{"formula": "InGaZnO4", "sg": "R3m", "xc": "AM05", "remark": "doubtful", "orientationally averaged effective hole mass (harmonic average) [mₑ]": 1.047}
{"formula": "SnVS4", "sg": "No. 65", "xc": "DFT (PBEsol)", "average volume per atom [Å³/atom]": 20.2}
{"formula": "NbZrSr2O6", "sg": "No. 123", "xc": "DFT (PBE)", "electronic DOS in a window of about ±0.2 eV centered on the Fermi energy [states/eV per atom]": 0.217}
{"formula": "GaInSe3", "sg": "No. 194", "xc": "SevenNet-0 (machine-learned potential)", "G_H [GPa]": 12.37, "Young's modulus (Voigt–Reuss–Hill average) [GPa]": 34.46, "single-crystal elastic constant C11 [GPa]": 69.78, "single-crystal elastic constant C12 [GPa]": 57.46, "single-crystal elastic constant C13 [GPa]": 40.08, "single-crystal elastic constant C33 [GPa]": 69.84}
{"formula": "CdGeS2", "sg": "I4/mcm", "case": "+2.25% uniaxial strain along [001]", "xc": "PBE+D3(BJ)", "mean transverse normal strain [%]": -0.595}
{"formula": "HfSiS", "sg": "No. 129", "case": "+2% biaxial strain in the (001) plane", "xc": "DFT (PBEsol)", "elastic strain energy [meV atom⁻¹]": 12.35, "average in-plane stress (tensile positive) [GPa]": 5.883}
{"formula": "Ca4PSbO", "sg": "No. 38", "case": "Amm2 order with 67% unlike pairs", "xc": "MACE-MPA-0 (machine-learned potential)", "E_f [eV/atom]": -1.68}
{"formula": "Pt3Co2Fe2", "sg": "No. 107", "xc": "DFT (PBE)", "electronic DOS in a window of about ±0.2 eV centered on the Fermi energy [states/eV per atom]": 0.839, "spin polarisation near the Fermi level [%]": -53.90, "maximum local spin moment [μ_B]": 2.840}
{"formula": "NaS", "sg": "Fm-3m", "case": "at 6 GPa", "xc": "DFT (PBEsol)", "remark": "doubtful: it includes the strain energy of another functional's geometry", "enthalpy difference with respect to the P63/mmc structure [meV atom⁻¹]": 573.2}
{"formula": "PbSnSi2Ge4", "sg": "No. 42", "case": "-3% biaxial strain in the (001) plane", "xc": "DFT (PBEsol)", "maximum first-shell bond length around lead [angstrom]": 2.646, "out-of-plane strain ε_⊥ for the (001) orientation [%]": 2.590}
{"formula": "ordered Cd0.5Zn0.5SnO3", "sg": "No. 146", "case": "-2.4% biaxial strain in the (0001) plane", "xc": "DFT (PBE)", "remark": "doubtful", "orientationally averaged effective hole mass (harmonic average) [mₑ]": 2.299}
{"formula": "La2Ru3Pt3B4", "sg": "P6/mmm", "xc": "DFT (PBEsol)", "E_f [eV/atom]": -0.52}
{"formula": "SnMn3N", "sg": "No. 166", "xc": "DFT (PBE)", "average volume per atom [Å³/atom]": 12.6}
{"formula": "FeCsS2", "sg": "No. 71", "case": "+1.5% uniaxial strain along [010], other dimensions held", "xc": "r2SCAN+rVV10", "orientationally averaged effective hole mass (harmonic average) [mₑ]": 1.430, "maximum local spin moment [μ_B]": 3.273}
{"formula": "dicalcium stannide", "sg": "No. 194", "xc": "DFT (r2SCAN)", "remark": "doubtful: it includes the strain energy of another functional's geometry", "E_f [eV/atom]": -0.74}
{"formula": "Au2YSi2", "sg": "No. 139", "xc": "MS2", "electronic DOS in a window of about ±0.2 eV centered on the Fermi energy [states/eV per atom]": 0.227}